Calculated properties

When FeRuIrGe (iron ruthenium iridium germanide) in F-43m, #216 is calculated with r2SCAN, the bulk over shear modulus is 2.72.
We ran r2SCAN on L11 CoPt and found that its field gradient Vzz (Co) is 2.32 ×10²¹ V/m², its quadrupole coupling size (Co) is 23.6 MHz, its highest NQR line (Co) is 5.05 MHz, its field gradient Vzz (Pt) is 1.53 ×10²¹ V/m² and its field gradient's asymmetry (Pt) is 0.00.
We ran r2SCAN on Co2Mn3O8 (cobalt manganese oxide) in Pmn21, #31 and found that its Curie temperature is 221 K, its mean field temperature is 334 K, its magnon bandwidth is 76 meV, its spin wave stiffness is 344 meV Å² and its exchange stiffness is 3.1 pJ/m.
We ran r2SCAN on recoil-free γ-ray resonance absorption by iridium-193 in Ba-Ir-Au compound Ba12Ir2Au5 in C2/m, #12 and found that its quadrupole splitting (Ir) is 0.99 mm/s, its field gradient Vzz (Ir) is 5.78 ×10²¹ V/m² and its field gradient's asymmetry (Ir) is 0.84.
When Va_S⁰ in Rb2LiVS4 (rubidium lithium vanadium sulfide) in Fddd, #70 (S-rich) is calculated with r2SCAN+rVV10, the change of net moment is 2 μB.
When a substitutional vanadium impurity at the Bi site in BaBi2B4O10 in P21/c, #14 (site 4e at 0.27 0.65 0.63, in the growth that favours it most) is calculated with r2SCAN with HSE06 band edges, the formation energy with Fermi level in mid gap is 1.68 eV.
When the Hf-Fe-Ru compound Hf3FeRu2 in P4/mmm, #123 is calculated with r2SCAN with spin–orbit coupling, the orbital moments (spins along c, Ru) is -0.003 μB, the orbital moments (spins along a, Fe) is 0.014 μB and the orbital moments (spins along a, Ru) is -0.001 μB.
We ran r2SCAN on the Ba-Pd-Pt-Sn compound BaPdPtSn2 in P4/nmm, #129 and found that its field gradient Vzz (Pt) is -2.18 ×10²¹ V/m² and its field gradient's asymmetry (Pt) is 0.00.
When Sc4AuSnO (scandium gold tin oxide) in Cmcm, #63 is calculated with r2SCAN, the field gradient Vzz (Au) is 22.2 ×10²¹ V/m², the field gradient's asymmetry (Au) is 0.19, the quadrupole coupling size (Au) is 294 MHz and the highest NQR line (Au) is 148 MHz.
When Cu3AuS2 (copper gold sulfide) in P1, #1 is calculated with r2SCAN, the field gradient Vzz (Au) is -34.7 ×10²¹ V/m², the field gradient's asymmetry (Au) is 0.32, the quadrupole coupling size (Au) is 459 MHz and the highest NQR line (Au) is 234 MHz.
When K2Cd2IrO6 (potassium cadmium iridium oxide) in C2/m, #12 is calculated with r2SCAN shifted to the HSE06 gap, the direct absorption at 589 nm is 45 per μm.
When Sc on Zr's site in orthorhombic-I ZrO2 in Pbca (in the growth that favours it most) is calculated with r2SCAN with HSE06 band edges, the formation energy with Fermi level in mid gap is -0.03 eV.
We ran GW (G₀W₀@HSE06) on PtSe (platinum selenide) in P42/mmc, #131 and found that its computed band gap is 1.0 eV.
We ran HSE06 with spin–orbit coupling on mobile electrons in BaCa2BiAs (barium calcium bismuth arsenide) in P4mm, #99 and found that its Seebeck coefficient at 600 K (doping 1e+18 per cm³) is -402 μV/K, its Seebeck coefficient at 600 K (doping 1e+19 per cm³) is -217 μV/K and its Seebeck coefficient at 600 K (doping 1e+20 per cm³) is -108 μV/K.
We ran r2SCAN on V3Mn2Ru in P4/mmm (remark: may be wrong, to judge by measurements) and found that its Curie temperature is 2260 K, its mean field temperature is 3200 K, its Curie Weiss temperature is -4730 K and its magnon bandwidth is 962 meV.
We ran r2SCAN with HSE06 band edges on Cl on O's site in La2W2O9 in P-1 (site 2i at 0.23 0.82 0.09, in the growth that favours it most) (remark: further charges may be stable) and found that its formation energy with Fermi level in mid gap is 0.12 eV.